crystal, space group, system, theory, calculated E_gap [eV]
Sc2Ir3Si, P6_3/mmc, -, r²SCAN, 0.0
RbPaO3, Pm-3m, -, r²SCAN, 3.4
Rb2Li4O3, I4/mmm, -, optB86b-vdW, 1.9
Mg15Os6Sb2H36, P-3m1, -, HSE, 1.4
Ba5Te2O11, Immm, -, HSE, 3.8
BaAuP, Cmcm, -, HSE, 0.2
NaScB2O5, P2_1/c, -, evGW0, 9.2
In2O2(CO3), Cm, -, HSE, 2.8
Rb2PtAs2, Cmcm, -, DD-r2SCANH with spin-orbit coupling, 1.3
YInF6, R-3, -, HSE, 8.3
Co2P3, Cmc21, no spin, r²SCAN, 0.0
La3Ge, Pm-3m, -, GGA-PBE, 0.0
ScGa3N4, P3m1, -, HSE, 3.3
BaPb2O5, C2/c, -, HSE, 1.8
ZrGeO4 (zirconium orthogermanate), I4_1/a, -, r2SCAN+rVV10, 4.6
CsBCl4, Pnma, -, HSE, 7.2